First-principles data

[HSE06] Ge, Co at a substitutional site, at the measured lattice, charge -1, spin 1, about C3v symmetry, nucleus: Ge with 4 Ge at 2.44 to 2.46 Å, 3.98 Å from the atom with the most spin, mean of 6 alike (remark: sensitive to the k-mesh; the isotropic part lacks core polarization): a_iso(⁷³Ge) = -6.22 MHz, uniaxial part (A∥ − A_iso)/2 of the Ge-73 hyperfine tensor = -0.35 MHz